We ran r²SCAN+rVV10 on the (10-1) surface of CaYSi2Te6 in P21 and found that its workfunction is 5.32 eV.

We ran DFT (r2SCAN) on the (001) surface of Nb3Bi in P4/nmm and found that its workfunction is 4.06 eV.

When the (311) surface of Ta2Os5GeB2 in P4/mbm is calculated with DFT (r2SCAN), the workfunction is 4.87 eV.

When the (1-20) surface of Ti9N7 in P-1 is calculated with DFT (r2SCAN), the workfunction is 3.02 eV.

We ran DFT (r2SCAN) on the (11-20) surface of Zn7Ga2 in P-31m and found that its workfunction is 4.26 eV.

We ran DFT (r2SCAN) on the (331) surface of Ca2Pd6B in Fm-3m and found that its workfunction is 3.86 eV.

We ran DFT (r2SCAN) on the (20-21) surface of ReAu5Bi3Sb3As6 in P-3 and found that its workfunction is 4.54 eV.

When the (310) surface of A15 Zr3Sn in Pm-3n is calculated with DFT (r2SCAN), the workfunction is 3.67 eV.